First-principles data

Within binary-encounter-Bethe (BEB) theory on G0W0 levels//ωB97X-D3(BJ), gaseous PS (name: phosphorus monosulfide) (remark: not checked against measurements) is found to have a total electron-impact ionization cross section Q_ion(70 eV) of 7.58 Å², a total electron-impact ionization cross section Q_ion(100 eV) of 6.97 Å², a total electron-impact ionization cross section Q_ion(200 eV) of 5.08 Å², a total electron-impact ionization cross section Q_ion(500 eV) of 2.79 Å² and a total electron-impact ionization cross section Q_ion(1000 eV) of 1.65 Å².

hydrolytic Ge–O scission in aqueous acid (H3O⁺) of the Ge(OH)3-OSiH3 cluster representing the oxide of SiGe (microsolvated by 4 extra waters, 1 mol/L etchant, associative route) was studied in ωB97M-V/C-PCM//B3LYP-D4 (remark: this method missed its lab check; probably too high, as the hydronium must stay beside the bond), where its Gibbs free energy of activation ΔG‡ at 25 °C for the greatest climb from the reactants or any previously reached minimum equals 57.6 kJ mol⁻¹ and its base-10 logarithm of the per-bond Eyring rate in s⁻¹ at 25 °C and an etchant concentration of 1 mol L⁻¹ equals 2.7.